DFT results

Crystal & System & Theory & Remark & Initial-state O 1s binding-energy shift (relative to its element's mean in the defect-free film) [eV] & Initial-state O 1s binding-energy shift (relative to the same atom without the defect) [eV] \\
\hline
amorphous In-Zn oxide (In:Zn = 2:1) & O atom (bonded to 2 In and 2 Zn; 3.42 Å from the defect) at an O vacancy holding one H (charge +1; as H on metal; the missing O was bonded to 1 In and 2 Zn; nearest metals Zn at 1.9 Å, In at 1.9 Å, Zn at 2.4 Å, In at 3.4 Å and In at 3.5 Å) & r²SCAN & not checked against measurements; a learned potential made the glass; without the cell's charged background, about 0.2 eV higher per unit of positive charge; with the core hole its sign may differ & 0.38 & 0.15 \\